Computed values

* LaPdP [P6$_{3}$/mmc, #194]: PBEsol+SOC calculated band gap 0.00 eV
* Hf$_{2}$MnRh [P4/mmm, #123], [110] axis strained uniaxially by -0.8%: SevenNet-l3i5 (machine-learned potential) lowest q = 0 optical phonon frequency ν$_{opt}$ (minus sign if imaginary) 28.18 cm-1
* LaAuSe2 [Pnnm], -4.5% biaxial strain in the (010) plane, other dimensions held: r²SCAN+SOC strain-induced change in total energy 35.69 meV atom⁻¹, half-trace of the in-plane stress tensor (compression negative) -4.882 GPa
* CaTiV$_{2}$O$_{8}$ [I$\bar{4}$m2, #119]: DFT-HSE06 calculated direct band gap 3.119 eV
* NiAgTe [F$\bar{4}$3m, #216]: PET-OMat-S (machine-learned potential) polycrystalline longitudinal sound velocity 3.653 km/s, polycrystalline transverse sound velocity 1.489 km/s, Debye temperature from elastic constants 186.8 K
* Pb$_{2}$As$_{2}$STe$_{4}$ [R3m, #160]: DFT (LDA) calculated band gap 0.17 eV
* Ga$_{4}$Al$_{3}$NAs$_{6}$ [R3m, #160]: r²SCAN0 cell volume per atom 20.7 Å³ per atom
* PbCdSn$_{2}$Te$_{4}$ [P2/m, #10], -2.4% axial strain along [001] at fixed cross-section: PET-OMat-S (machine-learned potential) lowest q = 0 optical phonon frequency ν$_{opt}$ (minus sign if imaginary) 16.73 cm-1